Computed values

Within HSE06 on r2SCAN geometries, an O atom (bonded to 1 In, 1 Ga and 2 Zn; 3.16 Å from the defect) at an O vacancy (charge 0; the missing O was bonded to 2 In, 1 Ga and 1 Zn; nearest metals Ga at 1.5 Å, Zn at 1.8 Å, In at 2.0 Å, In at 2.5 Å and Zn at 3.3 Å) in InGaZnO₄ (amorphous, quench rate = 3 K/ps) (remark: such values missed their lab check; a learned potential made the glass) is found to have a quadrupole coupling C_Q of ¹⁷O of 3.04 MHz.